{"formula": "HgBr₂", "sg": "Cmc2₁, orthorhombic", "xc": "r2SCAN+rVV10", "crystal density [g/cm3]": 6.33, "signed distance to the hull of all other phases (positive above) [meV atom⁻¹]": -134, "E_coh [eV per atom]": 1.78, "experiment": "density = 6.05 g/cm³ (298 K), cohesive energy = 1.57 eV per atom (heats of formation)"}
{"formula": "Hg3IBr5", "sg": "Cc", "xc": "r2SCAN+rVV10", "crystal density [g/cm3]": 6.40, "signed distance to the hull of all other phases (positive above) [meV atom⁻¹]": 4, "E_coh [eV per atom]": 1.74}